When ordered Sn0.5Ge0.5S [P21/c] (2 + 2 superlattice) is calculated with mTASK, the calculated VBM–CBM gap is 1.87 eV.
We ran LDA on ordered Hf0.5Ti0.5In0.5Al0.25Ga0.25 [Pmm2] (2 + 2 superlattice) and found that its calculated VBM–CBM gap is 0.00 eV.
When CrMoP2 [P-6m2] (2 + 2 superlattice) is calculated with HSE06, the electronic density of states near the Fermi level (within about 0.4 eV) is 0.331 states/eV per atom, the G_VRH is 171.2 GPa, the VRH Young's modulus is 411.2 GPa, the Poisson's ratio ν_H in the Hill approximation is 0.201, the longitudinal wave velocity of the polycrystalline aggregate is 8.262 km s⁻¹ and the aggregate shear-wave velocity V_S is 5.054 km s⁻¹.
When Ce2NiZn3 [Pmm2] is calculated with PBEsol, the electronic density of states near the Fermi level (within about 0.4 eV) is 2.339 states/eV per atom, the degree of spin polarisation around E_F is 13.73 % and the max. atomic spin moment m_s is 0.295 μ_B.
We ran HSE06 on YSeS [Pmmn] (2 + 2 superlattice) and found that its calculated VBM–CBM gap is 1.40 eV.
We ran SOGGA on La2AuZnSi2 [P-6m2] and found that its ΔH_f is -0.76 eV atom⁻¹.
When Co2IrNb [Ama2] is calculated with r²SCAN, the ρ is 12.65 g cm⁻³, the average nearest-neighbor distance is 2.550 angstrom, the a-axis length is 4.312 angstrom, the lattice constant b is 9.279 angstrom, the lattice parameter c is 5.288 angstrom and the average distance from Nb to its 12 nearest neighbors is 2.672 angstrom.
When Pt3SrC [P4mm] is calculated with PBEsol, the second-order elastic constant C33 is 252.0 GPa, the second-order elastic constant C44 is 49.01 GPa, the Γ-point frequency of the computational cell's topmost phonon branch is 566.0 cm⁻¹, the Poisson's ratio ν_H in the Hill approximation is 0.348, the longitudinal wave velocity of the polycrystalline aggregate is 4.117 km s⁻¹ and the aggregate shear-wave velocity V_S is 1.988 km s⁻¹.
We ran r²SCAN on Zn2YLaAs2O2 [P4mm] (1 + 1 superlattice) and found that its mean atomic volume is 18.1 Å³/atom.
When HgAsP [R3m] is calculated with RPA@r2SCAN (remark: doubtful: it includes the strain energy of another functional's geometry), the ΔH_f is 0.05 eV atom⁻¹.
When Pu2Ir3Rh3B4 [P6/mmm] (1 + 1 superlattice) is calculated with PBEsol, the ΔH_f is -0.63 eV atom⁻¹.
When anti-ThCr2Si2-type BiGd2O2 is calculated with PBEsol, the electronic density of states near the Fermi level (within about 0.4 eV) is 0.151 states/eV per atom, the degree of spin polarisation around E_F is -16.25 % and the max. atomic spin moment m_s is 6.830 μ_B.
When Al4NiPtAgCo [Pmm2] (2 + 2 superlattice) is calculated with HSE06, the electronic density of states near the Fermi level (within about 0.4 eV) is 0.238 states/eV per atom.
When TiN (rock-salt (B1), Fm-3m) is measured, the formation enthalpy is -338 kJ/mol (293 K). When titanium nitride [P-62m] is calculated with r²SCAN, the ΔH_f is -1.56 eV atom⁻¹.
When SnPbSSe [Cm] is calculated with r2SCAN+rVV10, the electron effective mass m* is 0.24 m_e.
We ran MACE-MPA-0 (machine-learned potential) on In2BiYO6 [P-3m1] (1 + 1 superlattice) and found that its G_VRH is 51.61 GPa, its VRH Young's modulus is 137.6 GPa, its Γ-point frequency of the computational cell's topmost phonon branch is 603.9 cm⁻¹, its Poisson's ratio ν_H in the Hill approximation is 0.333, its longitudinal wave velocity of the polycrystalline aggregate is 5.491 km s⁻¹ and its aggregate shear-wave velocity V_S is 2.747 km s⁻¹.
We ran BEEF-vdW on MgSrBa2Se2S2 [Pm] (3 + 3 superlattice) and found that its electron effective mass m* is 0.48 m_e.
When ordered Mg0.5Cd0.5Te [C2/m] is calculated with AM05 (remark: doubtful: it includes the strain energy of another functional's geometry), the ΔH_f is -0.51 eV atom⁻¹.
When an isolated sheet of gallium selenide (two layers, parallel, Se over a deeper Se) is calculated with HSE06+D3, the calculated VBM–CBM gap is 2.30 eV.
We ran TASK on Bi2Eu4O [I4/mmm] and found that its max. atomic spin moment m_s is 6.618 μ_B.
We ran LDA on Pd4AgAuSn2 [P4/nmm] (2 + 2 superlattice) (remark: doubtful: it includes the strain energy of another functional's geometry) and found that its ΔH_f is -0.37 eV atom⁻¹.
We ran PBEsol on Ir3PtCoNi [Pm] (1 + 1 superlattice) and found that its ρ is 18.53 g cm⁻³, its average nearest-neighbor distance is 2.560 angstrom, its a-axis length is 4.648 angstrom, its lattice constant b is 2.685 angstrom, its lattice parameter c is 12.78 angstrom and its conventional-cell β is 90.06 degrees.
When tantalum diselenide [R-3m] is calculated with rev-vdW-DF2, the electronic density of states near the Fermi level (within about 0.4 eV) is 0.490 states/eV per atom.
We ran r2SCAN+D3(BJ) on PdTeSe [P3m1] (3 + 3 superlattice) and found that its electronic density of states near the Fermi level (within about 0.4 eV) is 0.455 states/eV per atom.